Calculated properties

We ran DFT (r2SCAN) on Mn<sub>Zn</sub> in zinc-blende ZnS (F-43m) and found that its net atomic charge of Mn from Bader analysis, defect charge state 0 is 1.23 e.
We ran DFT (r2SCAN) on Mn<sub>Nb</sub> in ferroelectric lithium metaniobate (R3c) and found that its net atomic charge of Mn from Bader analysis, defect charge state +2 is 2.15 e, its net atomic charge of Mn from Bader analysis, defect charge state +1 is 2.11 e, its net atomic charge of Mn from Bader analysis, defect charge state 0 is 2.07 e, its net atomic charge of Mn from Bader analysis, defect charge state -1 is 2.03 e, its net atomic charge of Mn from Bader analysis, defect charge state -2 is 1.87 e and its net atomic charge of Mn from Bader analysis, defect charge state -3 is 1.63 e.
We ran r2SCAN+rVV10 on Mn<sub>i</sub> in alpha-diarsenic triselenide (remark: this charge state isn't settled) and found that its net atomic charge of Mn from Bader analysis, defect charge state 0 is 0.94 e.
We ran DFT (r2SCAN) on Mn on Al's site in ScAl7N8 (Cm) (an ordered alloy, on the 2a site with 4 N neighbours at a mean 1.91 Å) and found that its net atomic charge of Mn from Bader analysis, defect charge state +2 is 1.69 e, its net atomic charge of Mn from Bader analysis, defect charge state +1 is 1.62 e, its net atomic charge of Mn from Bader analysis, defect charge state 0 is 1.50 e and its net atomic charge of Mn from Bader analysis, defect charge state -1 is 1.27 e.
We ran r2SCAN+rVV10 on a top Mn atom (originally bonded to 5 Cl) carrying 2 OH (the surface has 2 Cl fewer) on (10-14)-oriented MnCl<sub>2</sub> surface (1.58 nm² cell) and found that its Mn Bader charge is 1.46 e, its total ligand charge by Bader partitioning is -1.46 e, its outward displacement of the Mn atom is -0.26 Å, its bond length from the Mn atom to its nearest bonded surface atom is 2.41 Å and its remaining back-bond count of the Mn atom to the surface is 3.